compound; space group; system; theory; remark; result
alpha-Ga2O3; R-3c; interstitial N; DD-RSH-CAM; "a lower state may be missing; this method missed its lab check on levels"; "ZPL for capture of a valence-band hole (initial charge state +2) 3.28 eV; relaxation energy for hole capture in charge state +2 2.71 eV"
zinc-blende gallium phosphide; F-43m; As_{Ga} center; r2SCAN with HSE06 band edges; -; "zero-phonon line energy E_ZPL for capture of an electron by the defect with charge +1 1.17 eV; E_rel (e⁻ capture at q = +1) 0.25 eV; avg. phonon energy (e⁻ capture at q = +1) 36 meV; Huang–Rhys factor (lower bound) for electron capture in the +1 charge state 7.0; classical barrier for nonradiative electron capture in the +1 charge state 0.82 eV; emission FWHM at room temperature for electron capture in charge state +1 0.29 eV"
zinc-blende Ge0.5Si0.5; F-43m; Mg_{Ge} center; DD-RSH-CAM; a charge may not be stable; "zero-phonon line energy E_ZPL for capture of an electron by the defect with charge 0 0.53 eV; E_rel (e⁻ capture at q = 0) 0.11 eV; avg. phonon energy (e⁻ capture at q = 0) 42 meV; Huang–Rhys factor (lower bound) for electron capture in the 0 charge state 2.6; classical barrier for nonradiative electron capture in the 0 charge state 0.42 eV; peak photon energy emitted if electron capture by the 0 charge state is radiative 0.43 eV"
wurtzite gallium nitride; P63mc; Ce_{Ga} center; r2SCAN with HSE06 band edges; not checked against measurements; "ZPL for capture of a valence-band hole (initial charge state 0) 2.29 eV; relaxation energy for hole capture in charge state 0 0.39 eV; mean energy of the phonons coupled to hole capture by a centre of charge 0 76 meV; lower limit on the Huang–Rhys factor for hole capture by a center of charge 0 5.1; classical energy barrier for hole capture by multiphonon emission at charge 0 2.32 eV; free-to-bound emission linewidth at room temperature (hole capture in charge state 0) 0.43 eV"
h-boron nitride; -; Pt_{i} center; r2SCAN+rVV10 with HSE06 band edges; a lower state may be missing; "ZPL for capture of a valence-band hole (initial charge state -2) 4.11 eV; relaxation energy for hole capture in charge state -2 1.09 eV; mean energy of the phonons coupled to hole capture by a centre of charge -2 72 meV; lower limit on the Huang–Rhys factor for hole capture by a center of charge -2 15.3; classical energy barrier for hole capture by multiphonon emission at charge -2 2.09 eV; free-to-bound emission linewidth at room temperature (hole capture in charge state -2) 0.70 eV"
rhombohedral indium gallium zinc oxide; R3m; Re_{In} center; HSE06; -; "zero-phonon line energy E_ZPL for capture of an electron by the defect with charge +2 1.55 eV; E_rel (e⁻ capture at q = +2) 0.94 eV; avg. phonon energy (e⁻ capture at q = +2) 73 meV; Huang–Rhys factor (lower bound) for electron capture in the +2 charge state 12.8; classical barrier for nonradiative electron capture in the +2 charge state 0.10 eV"
diamond cubic silicon; Fd-3m; Al_{i} center; HSE06; "a charge may not be stable; a lower state may be missing; this method missed its lab check on levels"; "zero-phonon line energy E_ZPL for capture of an electron by the defect with charge +2 0.94 eV; E_rel (e⁻ capture at q = +2) 0.03 eV; peak photon energy emitted if electron capture by the +2 charge state is radiative 0.91 eV; emission FWHM at room temperature for electron capture in charge state +2 0.09 eV"
alpha-quartz SiO2; P3221; Ga on Si's site; r2SCAN with HSE06 band edges + a polaron self-interaction correction; this method missed its lab check on levels; "zero-phonon line energy E_ZPL for capture of an electron by the defect with charge 0 5.21 eV; E_rel (e⁻ capture at q = 0) 1.44 eV; avg. phonon energy (e⁻ capture at q = 0) 82 meV; Huang–Rhys factor (lower bound) for electron capture in the 0 charge state 17.6; classical barrier for nonradiative electron capture in the 0 charge state 2.47 eV; emission FWHM at room temperature for electron capture in charge state 0 0.84 eV"